Computed values

Formula	Space group	System	Theory	Remark	Result
monoclinic Ag2ZnSiO4	Pc, monoclinic	+3% biaxial strain in the (001) plane, other dimensions held	DFT (r2SCAN)	-	theoretical lowest direct bandgap 1.056 eV
monoclinic ordered Mg0.6Zn0.4O	C2/m, monoclinic	-	r2SCAN+D4	-	conduction-band effective mass 0.31 m₀
rhombohedral CsK2BiF6	R3, rhombohedral	-	r2SCAN+rVV10	-	theoretical lowest direct bandgap 5.214 eV
tetragonal LaAuAgGe2	I-4m2, tetragonal	-	r2SCAN+D3(BJ)-ATM	-	D(E) averaged from about 0.2 eV below to about 0.2 eV above EF 0.257 states/eV per atom
trigonal Sc3GaAl2N6	P-3m1, trigonal	-	DFT (PBEsol)	-	isotropically averaged refractive index n(λ → ∞) 2.889
Li2InAlSe2S2	C2	-	DFT (PBEsol)	-	frequency of the lowest Γ-point optical mode (negative values denote imaginary frequencies) 75.07 cm-1
3R-ScCuO2	-	-2.4% uniaxial strain along [0001]	DFT (r2SCAN)	-	frequency of the lowest Γ-point optical mode (negative values denote imaginary frequencies) 134.4 cm-1; isotropic average of the lattice thermal conductivity tensor at 300 K 21.53 W m-1 K-1; lattice thermal conductivity perpendicular to the c axis at 300 K 20.13 W m-1 K-1; isotropic average of the lattice thermal conductivity tensor at 300 K in the absence of isotopic disorder 21.95 W m-1 K-1
ZrNbWPd	Immm	-	DFT (PBEsol)	-	theoretical band gap 0.00 eV
triclinic HfZrTiTeS5	P1, triclinic	-	HSEsol+SOC	doubtful	conduction-band effective mass 0.60 m₀
Y2ScInN4	Cmmm	+2.4% biaxial strain in the (001) plane, other dimensions held	DFT (LDA)	-	theoretical lowest direct bandgap 0.659 eV
Heusler Pd2InMg	-	-	rev-vdW-DF2	-	V/N 16.9 Å3/atom
trigonal TlGeSbI6	P312, trigonal	-	TPSSh	-	theoretical lowest direct bandgap 2.186 eV
cubic K4AuCl3	Pm-3m, cubic	-	N12-SX	-	hole effective mass (harmonic mean over directions) 3.135 m₀
tetragonal Ba2TlO3Br	P4/nmm, tetragonal	-	r2SCAN+D3(BJ)	-	conduction-band effective mass 0.29 m₀
tetragonal BeZnGe2Sb4	I-4, tetragonal	-	SevenNet-l3i5 (machine-learned potential)	-	ΔHf 0.04 eV/atom
monoclinic HfMoSn2S8	C2/m, monoclinic	-	optB88-vdW	-	D(E) averaged from about 0.4 eV below to about 0.4 eV above EF 0.464 states/eV per atom